DFT results

| Formula | Space group | Case | Functional | Result |
|---|---|---|---|---|
| W2Co2CuAl3 | Pmmm, orthorhombic | -1.5% (100) biaxial strain | PBE | lattice parameter along the a axis 3.717 Å; unit cell dimension b 3.942 Å; lattice constant c 7.280 Å; ρ 9.809 g cm⁻³; mean NN distance 2.583 Å; shortest W–X distance (X in the first shell) 2.581 Å |
| GaAl2AsSb2 | P3m1 | - | PBE | lattice parameter along the a axis 4.288 Å; lattice constant c 10.49 Å; ρ 4.393 g cm⁻³; mean NN distance 2.587 Å; shortest As–X distance (X in the first shell) 2.494 Å; longest center-to-vertex distance in the As coordination polyhedron 2.581 Å |
| InGaO3 | R-3, rhombohedral | at a pressure of 4 GPa | PBEsol | lattice parameter along the a axis 5.213 Å; lattice constant c 13.99 Å; ρ 7.038 g cm⁻³; mean NN distance 1.975 Å; shortest Ga–X distance (X in the first shell) 1.944 Å; longest center-to-vertex distance in the Ga coordination polyhedron 2.059 Å |
| CdSeO4 | F-43m, cubic | at a pressure of 1.5 GPa | r2SCAN | lattice parameter along the a axis 8.630 Å; ρ 2.639 g cm⁻³; mean NN distance 1.709 Å; mean distance between the selenium site and the 4 closest atoms 1.629 Å |
| Cr2Re2O9 | Fdd2, orthorhombic | - | PBE+U | lattice parameter along the a axis 6.904 Å; unit cell dimension b 28.05 Å; lattice constant c 6.639 Å |
| TmFe6Au3Al | R-3c, rhombohedral | - | PBE | lattice parameter along the a axis 7.493 Å; lattice constant c 22.79 Å |
| BaCaTi2O6 | Amm2 | -1% biaxial strain in the (001) plane | r2SCAN | lattice parameter along the a axis 7.740 Å; unit cell dimension b 5.522 Å; lattice constant c 5.654 Å; ρ 5.073 g cm⁻³; mean NN distance 2.034 Å; shortest Ba–X distance (X in the first shell) 2.762 Å |
| ordered InTe0.5S0.5 | Fmmm, orthorhombic | -0.5% (001) biaxial strain | r2SCAN | lattice parameter along the a axis 6.950 Å; unit cell dimension b 11.69 Å; lattice constant c 11.81 Å; ρ 5.388 g cm⁻³; mean NN distance 2.823 Å; shortest Te–X distance (X in the first shell) 2.811 Å |